With HSE06 at r2SCAN's lattice, we obtain for N on Si's site next to S on Si's site in diamond cubic Si [Fd-3m] (charge +1, C3v symmetry) an average distance between the defect N and its 3 neighbouring Si atoms in a supercell of 64 lattice sites sampled at a single k-point of 1.836 Å and an average distance between the defect S and its 3 neighbouring Si atoms in a supercell of 64 lattice sites sampled at a single k-point of 2.306 Å.

Calculations on the N-N pair (NC–NC) in 4H-SiC (4H polytype, charge state 0, point group Cs) with r2SCAN meta-GGA yield an avg. N–Si separation (3 Si neighbours, N of the defect more distant from its closest Si) of 1.844 Å, a mean N–Si distance over 3 neighbors of the defect N with the shorter nearest-Si distance of 1.803 Å and a net spin magnetic moment of 0 μB.